Relaxed structures from a DFT study of Si on Ga's site at the Ga core of the perfect 60° dislocation in GaP (F-43m)

They can include metastable forms and reference structures, such as a clean host or a free molecule. Learned potentials proposed many of the starting structures, and made any amorphous part.

The defect in the dipole's cell (Ga287P288Si, charge +1), relaxed in r2SCAN:
576
Lattice="18.2202 -18.9769 -0.8794 21.7806 18.9769 0.4988 0 0 15.4207" pbc="T T T"
P 23.831 -0.422 -0.224
P 22.124 -3.566 0.002
Ga 17.62 -2.768 -0.015
Ga 24.338 -2.76 0.005
P 20.07 -6.721 0.144
Ga 22.287 -5.934 0.125
P 15.471 -3.606 0.067
P 19.852 -16.211 0.19
Ga 15.52 -15.408 0.247
Ga 22.144 -15.412 0.19
P 22.299 -13.039 0.217
Ga 24.573 -12.28 0.235
Ga 17.873 -12.244 0.244
P 17.908 -9.885 0.245
P 24.623 -9.88 0.213
Ga 20.125 -9.087 0.203
P 26.883 -6.647 0.188
Ga 15.637 -5.952 0.202
P 29.183 -3.295 0.168
P 15.655 -13.054 0.303
Ga 26.877 -9.078 0.253
Ga 29.137 -5.771 0.252
P 10.658 -0.659 0.264
Ga 13.527 -9.115 0.359
P 13.47 -6.789 0.36
Ga 11.184 -2.927 0.385
Ga 31.643 -2.68 0.445
P 11.328 -9.89 0.483
Ga 9.106 -6.13 0.588
P 38.882 -0.42 0.633
P 6.882 -6.782 0.693
P 9.094 -3.843 0.707
P 32.386 -0.375 0.676
Ga 34.663 0.419 0.659
Ga 4.979 -2.75 0.842
P 35.077 2.759 0.808
Ga 33.12 6.778 0.927
P 5.516 -0.432 1.034
Ga 7.867 0.297 1.043
Ga 1.17 0.422 1.009
Ga 30.886 3.851 0.982
P 30.884 6.135 1.023
P 8.488 2.628 1.107
Ga 28.666 9.884 1.125
P 28.703 3.063 1.183
Ga 10.911 3.313 1.231
P 10.88 5.77 1.211
Ga 26.491 6.812 1.213
P 13.132 9.078 1.231
P 26.461 9.134 1.221
Si 29.133 0.883 1.253
P 24.333 5.954 1.311
Ga 13.125 6.651 1.282
P 19.872 9.078 1.33
Ga 15.386 9.869 1.302
Ga 22.087 9.885 1.308
P 22.143 12.246 1.335
P 15.448 12.264 1.304
Ga 17.719 13.029 1.348
Ga 24.359 13.066 1.297
P 15.622 2.725 1.411
Ga 17.835 3.541 1.44
Ga 24.459 3.608 1.363
P 17.693 5.912 1.359
Ga 19.909 6.712 1.357
P 17.91 15.402 1.407
P 24.53 15.421 1.374
Ga 20.199 16.212 1.417
P 13.864 -0.513 1.496
P 22.316 2.753 1.455
Ga 16.013 0.367 1.592
P 20.53 -0.422 1.68
P 27.25 -0.254 1.673
Ga 22.694 0.408 1.67
P 18.761 -3.573 1.934
Ga 20.947 -2.77 1.9
P 25.598 -3.477 1.974
Ga 14.348 -2.811 1.976
Ga 27.859 -2.621 2.016
Ga 18.793 -15.402 2.127
Ga 21.198 -12.241 2.145
P 21.249 -9.868 2.132
Ga 23.49 -9.082 2.13
P 16.746 -6.742 2.129
P 23.46 -6.694 2.067
Ga 18.937 -5.933 2.063
Ga 25.699 -5.878 2.091
P 16.543 -16.231 2.163
P 18.955 -13.039 2.165
Ga 14.594 -12.242 2.243
P 27.996 -9.921 2.198
Ga 16.809 -9.094 2.177
P 30.265 -6.623 2.21
P 14.612 -9.903 2.271
Ga 12.373 -6.028 2.304
Ga 32.553 -5.896 2.348
P 12.256 -3.71 2.291
Ga 10.228 -9.153 2.434
P 32.706 -3.505 2.403
P 10.202 -6.85 2.489
Ga 35.056 -2.763 2.463
Ga 31.296 0.69 2.473
Ga 5.842 -5.967 2.645
P 35.582 -0.428 2.602
Ga 37.871 0.405 2.581
P 5.928 -3.63 2.745
Ga 8.141 -2.971 2.675
Ga 34.081 3.634 2.744
P 31.863 2.942 2.846
P 34.166 5.962 2.827
P 2.201 -0.402 2.93
P 8.76 -0.705 2.996
Ga 4.497 0.41 2.96
P 5.009 2.749 2.994
Ga 7.363 3.472 3.029
P 7.465 5.87 3.049
Ga 29.797 6.849 2.986
P 29.772 9.152 3.033
P 27.605 6.079 3.125
Ga 9.75 6.621 3.119
Ga 12.007 9.915 3.139
P 12.172 2.608 3.196
Ga 27.62 3.772 3.161
P 14.303 5.883 3.232
Ga 23.224 6.74 3.245
P 16.518 9.076 3.238
P 23.183 9.093 3.229
Ga 25.375 9.916 3.165
P 25.411 12.254 3.21
Ga 12.62 0.238 3.315
P 25.55 2.82 3.314
Ga 14.408 3.491 3.299
P 21.036 5.923 3.291
Ga 16.541 6.692 3.274
Ga 18.757 9.865 3.258
P 18.821 12.236 3.274
Ga 21.062 13.04 3.272
P 21.255 15.404 3.335
Ga 23.505 16.236 3.318
P 19.002 2.748 3.391
Ga 21.186 3.563 3.369
P 17.195 -0.428 3.567
P 23.894 -0.402 3.616
Ga 19.367 0.393 3.567
Ga 26.027 0.519 3.582
Ga 17.62 -2.768 3.839
P 15.47 -3.607 3.922
P 22.131 -3.558 3.854
Ga 24.345 -2.748 3.859
P 19.854 -16.211 4.046
Ga 22.144 -15.412 4.045
P 20.072 -6.719 3.998
P 26.878 -6.65 4.042
Ga 22.29 -5.929 3.978
P 29.159 -3.299 4.022
Ga 15.494 -15.416 4.095
P 22.299 -13.04 4.072
Ga 24.573 -12.28 4.089
Ga 17.866 -12.247 4.097
P 17.907 -9.887 4.099
P 24.622 -9.881 4.067
Ga 20.125 -9.086 4.057
Ga 26.875 -9.078 4.106
Ga 15.637 -5.953 4.056
Ga 29.128 -5.768 4.104
P 10.659 -0.658 4.12
P 15.647 -13.058 4.155
Ga 13.527 -9.117 4.213
P 13.47 -6.791 4.215
Ga 11.184 -2.927 4.24
P 11.329 -9.896 4.336
Ga 31.585 -2.629 4.308
Ga 9.107 -6.129 4.443
P 6.883 -6.781 4.549
P 38.896 -0.426 4.493
P 32.106 -0.278 4.465
Ga 34.484 0.436 4.49
P 9.095 -3.842 4.562
Ga 4.978 -2.751 4.698
P 35.041 2.757 4.652
Ga 30.9 3.806 4.825
Ga 33.12 6.77 4.778
P 5.514 -0.432 4.891
Ga 7.866 0.296 4.899
Ga 1.176 0.421 4.866
P 30.897 6.101 4.877
P 8.487 2.628 4.962
P 28.75 3.004 5.019
Ga 28.666 9.886 4.983
Ga 10.91 3.313 5.086
P 10.88 5.77 5.066
Ga 13.124 6.652 5.137
Ga 26.49 6.819 5.068
P 13.131 9.079 5.087
P 26.46 9.138 5.078
Ga 24.448 3.609 5.243
P 17.695 5.913 5.216
P 24.334 5.955 5.171
Ga 19.911 6.711 5.216
P 19.873 9.078 5.187
Ga 15.386 9.87 5.157
Ga 22.088 9.885 5.165
P 22.143 12.246 5.192
P 15.449 12.264 5.16
Ga 17.72 13.029 5.204
Ga 24.361 13.062 5.156
P 24.529 15.419 5.232
P 15.625 2.725 5.266
P 22.309 2.751 5.313
Ga 17.838 3.541 5.296
P 17.913 15.398 5.264
Ga 20.2 16.208 5.273
P 13.865 -0.513 5.352
Ga 16.015 0.367 5.449
P 20.54 -0.422 5.526
Ga 22.71 0.406 5.506
P 27.162 -0.343 5.555
P 18.762 -3.572 5.788
P 25.574 -3.515 5.83
Ga 14.348 -2.811 5.831
Ga 20.949 -2.77 5.753
P 23.448 -6.709 5.922
Ga 18.938 -5.931 5.917
Ga 25.683 -5.901 5.947
Ga 27.826 -2.665 5.882
Ga 29.047 0.877 5.883
P 16.53 -16.233 6.008
Ga 18.782 -15.405 5.976
P 18.95 -13.042 6.017
Ga 21.193 -12.246 5.999
P 21.243 -9.875 5.987
Ga 16.811 -9.091 6.031
Ga 23.483 -9.092 5.985
P 16.748 -6.74 5.984
Ga 14.599 -12.236 6.098
P 14.615 -9.898 6.126
P 27.996 -9.92 6.051
P 30.263 -6.618 6.061
P 12.256 -3.711 6.146
Ga 12.373 -6.029 6.159
Ga 32.549 -5.884 6.195
P 32.7 -3.49 6.236
Ga 10.229 -9.155 6.286
P 10.203 -6.853 6.343
Ga 35.046 -2.754 6.309
P 35.531 -0.413 6.401
Ga 37.835 0.406 6.407
Ga 5.843 -5.969 6.502
Ga 8.142 -2.972 6.53
Ga 31.348 0.695 6.531
P 5.929 -3.632 6.6
Ga 34.099 3.648 6.606
P 31.898 2.962 6.72
P 34.175 5.973 6.685
P 2.198 -0.401 6.79
Ga 4.495 0.41 6.818
Ga 29.804 6.838 6.829
P 8.76 -0.706 6.851
P 5.008 2.749 6.85
Ga 7.363 3.472 6.884
P 7.464 5.87 6.904
P 29.775 9.144 6.885
Ga 27.642 3.781 6.952
P 27.606 6.084 6.976
Ga 9.75 6.622 6.973
Ga 12.006 9.919 6.993
Ga 25.379 9.906 7.028
P 12.172 2.608 7.051
P 14.303 5.883 7.087
P 21.04 5.92 7.148
Ga 16.54 6.693 7.13
Ga 23.228 6.74 7.104
P 16.517 9.077 7.093
P 23.184 9.092 7.087
Ga 18.756 9.866 7.114
P 18.82 12.238 7.131
P 25.413 12.247 7.068
Ga 21.061 13.041 7.129
Ga 12.62 0.237 7.169
P 19.004 2.746 7.249
P 25.572 2.804 7.164
Ga 14.408 3.491 7.153
Ga 21.188 3.559 7.23
P 21.252 15.405 7.194
Ga 23.502 16.237 7.174
P 17.203 -0.427 7.421
Ga 19.379 0.393 7.42
Ga 25.97 0.475 7.436
P 23.846 -0.419 7.483
P 22.121 -3.568 7.71
Ga 17.622 -2.768 7.694
Ga 24.335 -2.763 7.714
Ga 22.284 -5.936 7.834
P 15.472 -3.605 7.777
P 19.844 -16.211 7.898
Ga 22.139 -15.414 7.899
P 22.296 -13.041 7.926
Ga 24.571 -12.282 7.944
P 24.62 -9.884 7.922
Ga 20.123 -9.089 7.912
P 20.067 -6.723 7.854
P 26.878 -6.655 7.898
Ga 15.638 -5.951 7.911
P 29.163 -3.3 7.88
Ga 15.505 -15.414 7.951
P 15.651 -13.057 8.011
Ga 17.868 -12.247 7.953
P 17.906 -9.887 7.954
Ga 26.875 -9.081 7.961
Ga 29.129 -5.768 7.96
P 10.659 -0.66 7.974
Ga 13.528 -9.115 8.068
P 13.471 -6.789 8.07
Ga 11.184 -2.928 8.095
P 11.331 -9.892 8.191
Ga 31.614 -2.648 8.165
Ga 9.107 -6.132 8.298
P 38.856 -0.416 8.338
P 6.884 -6.787 8.404
P 9.094 -3.845 8.417
P 32.269 -0.329 8.387
Ga 34.564 0.424 8.36
P 35.064 2.757 8.51
Ga 4.98 -2.751 8.552
Ga 33.122 6.775 8.631
P 5.518 -0.433 8.744
Ga 1.155 0.423 8.717
Ga 30.901 3.818 8.676
P 30.898 6.111 8.733
Ga 7.869 0.297 8.754
P 8.488 2.629 8.816
Ga 28.669 9.878 8.836
P 28.741 3.022 8.856
Ga 10.911 3.314 8.941
P 10.88 5.771 8.921
Ga 26.505 6.791 8.935
P 13.131 9.081 8.94
P 26.467 9.118 8.941
P 24.34 5.948 9.028
Ga 13.124 6.653 8.991
P 19.872 9.077 9.041
Ga 15.384 9.876 9.01
Ga 22.087 9.885 9.02
P 22.144 12.245 9.046
P 15.443 12.273 9.012
Ga 24.36 13.064 9.008
P 15.623 2.724 9.121
Ga 24.47 3.601 9.089
P 17.694 5.911 9.069
Ga 19.909 6.711 9.068
Ga 17.714 13.037 9.058
P 17.9 15.41 9.117
P 24.531 15.419 9.084
Ga 20.189 16.214 9.127
P 13.865 -0.513 9.205
P 22.323 2.75 9.172
Ga 17.836 3.54 9.151
Ga 16.016 0.367 9.301
P 20.537 -0.423 9.392
P 27.158 -0.347 9.406
Ga 22.705 0.404 9.379
P 18.761 -3.573 9.644
Ga 20.948 -2.771 9.61
Ga 29.07 0.86 9.601
P 25.571 -3.519 9.685
Ga 14.348 -2.811 9.686
Ga 27.82 -2.666 9.731
Ga 18.787 -15.404 9.836
P 21.242 -9.875 9.842
Ga 23.483 -9.094 9.84
P 16.747 -6.74 9.839
P 23.446 -6.711 9.777
Ga 18.938 -5.932 9.773
Ga 25.681 -5.905 9.801
P 16.534 -16.23 9.87
P 18.951 -13.041 9.874
Ga 21.194 -12.247 9.855
P 27.995 -9.923 9.907
Ga 16.812 -9.091 9.886
P 30.261 -6.624 9.918
Ga 14.602 -12.235 9.951
P 14.616 -9.897 9.981
Ga 12.373 -6.029 10.014
P 12.256 -3.711 10.001
Ga 10.229 -9.156 10.142
Ga 32.548 -5.893 10.058
P 32.695 -3.498 10.111
P 10.202 -6.853 10.199
Ga 35.043 -2.761 10.175
P 35.538 -0.418 10.297
Ga 37.847 0.409 10.288
Ga 31.344 0.696 10.321
Ga 5.842 -5.967 10.354
Ga 8.142 -2.972 10.384
P 5.929 -3.631 10.455
Ga 34.102 3.651 10.451
P 34.178 5.975 10.538
P 2.199 -0.401 10.633
P 31.904 2.957 10.566
P 8.76 -0.706 10.706
Ga 4.495 0.41 10.666
P 5.007 2.749 10.703
Ga 7.362 3.471 10.738
Ga 29.806 6.837 10.686
P 29.775 9.143 10.742
Ga 27.671 3.717 10.842
P 7.463 5.869 10.758
Ga 9.749 6.62 10.828
Ga 12.005 9.915 10.848
P 12.171 2.608 10.906
P 14.302 5.883 10.941
P 27.625 6.039 10.851
P 16.517 9.076 10.944
P 23.183 9.092 10.94
Ga 25.376 9.913 10.874
P 25.412 12.252 10.92
Ga 12.621 0.238 11.024
P 25.578 2.8 11.03
Ga 14.407 3.491 11.008
P 21.037 5.921 11.001
Ga 16.539 6.692 10.982
Ga 23.225 6.739 10.954
Ga 18.755 9.866 10.966
P 18.82 12.238 10.98
Ga 21.061 13.041 10.98
P 21.255 15.405 11.04
Ga 23.504 16.237 11.025
P 19.002 2.747 11.102
Ga 21.187 3.561 11.079
P 17.195 -0.429 11.277
P 23.877 -0.413 11.35
Ga 19.367 0.393 11.276
Ga 26.013 0.483 11.305
Ga 17.62 -2.769 11.55
P 15.471 -3.606 11.633
P 22.125 -3.565 11.567
Ga 24.339 -2.76 11.57
P 20.069 -6.722 11.709
Ga 22.286 -5.935 11.69
P 29.145 -3.317 11.736
P 19.853 -16.21 11.754
Ga 15.511 -15.408 11.811
Ga 22.144 -15.413 11.754
P 22.298 -13.041 11.782
Ga 24.572 -12.283 11.8
Ga 17.871 -12.245 11.809
P 17.908 -9.886 11.81
P 24.62 -9.885 11.778
Ga 20.125 -9.088 11.768
Ga 26.873 -9.085 11.817
P 26.874 -6.66 11.753
Ga 15.637 -5.952 11.767
Ga 29.123 -5.781 11.816
P 10.659 -0.659 11.829
P 15.651 -13.053 11.867
Ga 13.528 -9.116 11.923
P 13.47 -6.79 11.925
P 11.33 -9.895 12.047
Ga 11.184 -2.927 11.951
Ga 31.568 -2.674 12.031
Ga 9.107 -6.13 12.152
P 38.899 -0.425 12.188
P 32.144 -0.319 12.245
Ga 34.55 0.451 12.24
P 6.883 -6.781 12.258
P 9.095 -3.843 12.272
Ga 4.978 -2.75 12.407
P 35.054 2.773 12.371
Ga 30.918 3.809 12.52
Ga 33.125 6.772 12.486
P 5.513 -0.431 12.598
Ga 7.865 0.296 12.608
Ga 1.179 0.422 12.568
P 30.9 6.103 12.589
P 8.486 2.628 12.671
Ga 28.666 9.885 12.687
P 28.803 2.927 12.768
Ga 10.91 3.313 12.796
P 10.879 5.77 12.777
Ga 13.123 6.651 12.847
Ga 26.492 6.812 12.766
P 13.131 9.078 12.796
P 26.461 9.133 12.785
Ga 24.458 3.603 12.942
P 17.693 5.913 12.924
P 24.335 5.951 12.878
Ga 19.908 6.712 12.923
P 19.871 9.079 12.895
Ga 15.386 9.866 12.864
Ga 22.086 9.886 12.873
P 22.142 12.248 12.9
P 15.45 12.259 12.864
Ga 17.721 13.026 12.911
Ga 24.359 13.065 12.863
P 24.528 15.421 12.939
P 15.623 2.725 12.976
P 22.313 2.752 13.022
Ga 17.836 3.541 13.005
P 17.917 15.396 12.966
Ga 20.204 16.208 12.979
P 13.864 -0.513 13.062
P 20.529 -0.424 13.242
Ga 16.013 0.367 13.158
Ga 22.694 0.406 13.221
P 27.201 -0.337 13.292
P 18.761 -3.573 13.5
P 25.577 -3.513 13.542
Ga 14.348 -2.811 13.542
Ga 20.947 -2.771 13.465
P 23.449 -6.708 13.633
Ga 18.938 -5.932 13.629
Ga 27.831 -2.671 13.604
P 16.542 -16.23 13.723
Ga 18.793 -15.403 13.689
P 18.954 -13.04 13.729
Ga 21.197 -12.245 13.71
P 21.244 -9.873 13.698
Ga 16.814 -9.09 13.742
Ga 23.485 -9.091 13.695
P 16.748 -6.739 13.695
Ga 25.686 -5.901 13.658
Ga 14.608 -12.23 13.81
P 14.616 -9.895 13.838
P 27.995 -9.921 13.764
P 30.265 -6.625 13.773
Ga 12.373 -6.028 13.869
Ga 32.556 -5.906 13.905
P 12.256 -3.71 13.857
P 32.718 -3.517 13.941
Ga 29.012 0.898 13.948
Ga 10.229 -9.153 13.996
Ga 35.066 -2.767 14.017
P 10.202 -6.851 14.054
P 35.594 -0.43 14.119
Ga 37.882 0.405 14.119
Ga 5.842 -5.967 14.21
Ga 8.141 -2.972 14.239
P 5.928 -3.63 14.31
Ga 31.591 0.731 14.272
Ga 34.133 3.664 14.33
P 31.906 3.009 14.444
P 34.179 5.985 14.399
P 2.2 -0.4 14.496
Ga 4.497 0.41 14.526
Ga 29.801 6.851 14.53
P 8.759 -0.706 14.561
P 5.009 2.749 14.56
Ga 7.363 3.471 14.594
Ga 27.643 3.792 14.641
P 7.464 5.87 14.615
P 29.773 9.154 14.593
P 27.606 6.093 14.681
Ga 9.75 6.62 14.685
Ga 12.006 9.913 14.705
Ga 25.375 9.913 14.729
P 12.171 2.608 14.761
P 14.302 5.882 14.797
Ga 16.54 6.692 14.839
Ga 23.224 6.742 14.807
P 16.517 9.075 14.803
P 23.182 9.094 14.793
Ga 18.756 9.865 14.823
P 18.821 12.236 14.839
P 25.411 12.252 14.774
Ga 21.062 13.041 14.837
Ga 12.619 0.238 14.88
P 25.576 2.801 14.868
Ga 14.407 3.491 14.864
Ga 21.184 3.561 14.934
P 21.036 5.922 14.855
P 21.255 15.405 14.901
Ga 23.505 16.238 14.882
P 19.001 2.747 14.957
P 17.197 -0.428 15.132
Ga 19.37 0.394 15.132
Ga 25.95 0.462 15.136
